Crystal  Space group  Method  Formation energy from the elements [eV atom⁻¹]
Hg15Cd16IrO16Se16  P1, #1  r2SCAN  -0.61
RuW7S16  Cm  HSE06+D3  -0.80
scandium nickel silicide (Sc2Ni2Si)  Immm, #71  r2SCAN  -0.72
intermetallic CaYIn  P6_3/mmc, #194  r2SCAN  -0.51
Ba3H2As4O14  C2/c, #15  r2SCAN  -1.98
yttrium aluminum nitride (YAl2N3)  Cmc2_1, #36  r2SCAN  -1.64
intermetallic HfMoTc  Imma, #74  r2SCAN  -0.28
silver magnesium aluminum selenide (AgMg2AlSe4)  I-42m, #121  HSE06  -1.10
Fe2Co5Si  R-3m  revTPSS  -0.23
CrTeCl  P3m1, #156  r2SCAN+rVV10  -0.94
YThPd2  Pmc21  r2SCAN  -0.86
TiSi15S32  I-4  B3LYP  -0.73
V2WO8  Cm  r2SCAN  -2.39
Ag2CdSnSe2S2  C2, #5  r2SCAN+rVV10  -0.41
Nd2InTe  Cmcm  r2SCAN+rVV10  -1.20
Dy6Mn23  Fm-3m  r2SCAN  -0.11